{"formula": "FeCoAl", "sg": "#194", "xc": "DFT (r2SCAN)", "magnetic moment per atom [μB per atom]": 1.3}
{"formula": "chalcopyrite CuInTe₂", "case": "(001) biaxial strain, ε = -2%", "xc": "hybrid DFT (HSE06)", "calculated energy gap [eV]": 1.0, "expt.": "unstrained CuInTe2 (chalcopyrite, I-42d): band gap = 0.95 eV (298 K)"}
{"formula": "Ti₂SiCrC₄", "sg": "#156", "case": "constrained to the Ti₂SiMoC₄ lattice", "xc": "v2-sregTM", "magnetic moment per atom [μB per atom]": 0.2}
{"formula": "ordered Sn₀.₃₇₅Si₀.₆₂₅", "sg": "#25", "xc": "vdW-DF3-opt1", "remark": "doubtful: it includes the strain energy of another functional's geometry", "formation energy [eV per atom]": 0.1}
{"formula": "Ni2CuIn4", "sg": "R-3m", "xc": "DFT-PBEsol", "B0 [GPa]": 90}
{"formula": "Na2MgHgF6", "sg": "R3", "case": "R3 order with 100% unlike pairs", "xc": "B3LYP", "calculated energy gap [eV]": 5.2}
{"formula": "La₄Y₃AlO₁₂", "sg": "#2", "case": "+2.4% biaxial strain parallel to (100), zero out-of-plane strain", "xc": "GW (G0W0 from HSE06)", "calculated energy gap [eV]": 6.4}
{"formula": "Ta₄N₅", "sg": "#87", "case": "-3% biaxial strain parallel to (100), zero out-of-plane strain", "xc": "DFT (r2SCAN)", "near-Fermi-level density of states (DOS, window half-width ≈ 0.2 eV) [states/eV per atom]": 0.157, "energy difference ΔE with respect to the unstrained lattice [meV atom⁻¹]": 57.88, "average in-plane normal stress (+ tensile, − compressive) [GPa]": -29.36}